P vacancy in CdP4 [P21/c] (site 4e at 0.4 0.6 0.1) was studied in DD-RSH-CAM, where its (+/0) charge transition level above the VBM equals 0.11 eV, its (+/0) charge transition level below the CBM equals 0.87 eV, its (0/-) charge transition level above the VBM equals 0.13 eV and its (0/-) charge transition level below the CBM equals 0.85 eV.
Within r2SCAN+rVV10 with HSE06 band edges, a Se antisite on the Zn site (SeZn) in ZnMg$_4$Se$_5$ [R3m, no. 160] is found to have a (2+/+) charge transition level above the VBM of 0.31 eV, a (2+/+) charge transition level below the CBM of 2.74 eV, a (+/0) charge transition level above the VBM of 0.84 eV, a (+/0) charge transition level below the CBM of 2.21 eV, a (0/-) charge transition level above the VBM of 2.12 eV and a (0/-) charge transition level below the CBM of 0.93 eV.
A Te antisite on the I site (TeI) in BiTeI [P2$_1$/m, no. 11] was studied in DD-RSH-CAM (remark: further charges may be stable), where its (0/-) charge transition level above the VBM equals 0.25 eV and its (0/-) charge transition level below the CBM equals 1.56 eV.
A B-on-O substitution (BO) in bixbyite Y$_2$O$_3$ was studied in r2SCAN with HSE06 band edges (remark: further charges may be stable), where its (-/2-) charge transition level above the VBM equals 5.21 eV, its (-/2-) charge transition level below the CBM equals 0.45 eV, its (2-/3-) charge transition level above the VBM equals 5.38 eV and its (2-/3-) charge transition level below the CBM equals 0.28 eV.